At the r²SCAN, for the best-conducting or the mean polarisation level, Mg2CdZn3 in P63/mmc shows an energy of the lowest plasmon for the best-conducting or the mean polarisation of 11.18 eV.
At the r²SCAN+rVV10, for the best-conducting or the mean polarisation level, iridium ditelluride in P-3m1, trigonal (remark: above a zero of ε1 at 1.93 eV that is too damped to count) shows an energy of the lowest plasmon for the best-conducting or the mean polarisation of 8.69 eV.
At the PBE, for the best-conducting or the mean polarisation level, Li2Pd2Sb in R-3m (wavelength: 633, thickness: 10) shows an energy of the lowest plasmon for the best-conducting or the mean polarisation of 13.25 eV.
According to r²SCAN, for the best-conducting or the mean polarisation, PtInGa in F-43m (remark: above a zero of ε1 at 2.69 eV that is too damped to count) has an energy of the lowest plasmon for the best-conducting or the mean polarisation of 13.79 eV.
According to r²SCAN+rVV10, for the best-conducting or the mean polarisation, CS4SiTa2 in P-3m1, trigonal has an energy of the lowest plasmon for the best-conducting or the mean polarisation of 1.59 eV.
At the PBE, for the best-conducting or the mean polarisation level, AsSZr in P4/nmm, tetragonal (wavelength: 633, thickness: 10) shows an energy of the lowest plasmon for the best-conducting or the mean polarisation of 19.10 eV.
According to r²SCAN, for the best-conducting or the mean polarisation, beta1-AlCu3 in Fm-3m, cubic has an energy of the lowest plasmon for the best-conducting or the mean polarisation of 2.46 eV.
At the r²SCAN+rVV10, for the best-conducting or the mean polarisation level, Hg5O in R-3m (remark: above a zero of ε1 at 0.54 eV that is too damped to count) shows an energy of the lowest plasmon for the best-conducting or the mean polarisation of 7.95 eV.